Computed values

crystal  functional  remark  activation energy for step descent via the exchange mechanism, starting at the upper edge [eV]  additional step-edge barrier for exchange descent, taken as descent saddle energy minus terrace saddle energy [eV]
single Ru adatom at a B step (with a triangular microfacet) of Ru(0001), with Sn in every third edge site  r2SCAN+rVV10  this method missed its lab check on barriers; the program warned about an electronic state; functionals disagree on its spin; the slab's magnetism may be an artefact; the added element's arrangement is assumed  0.371  0.101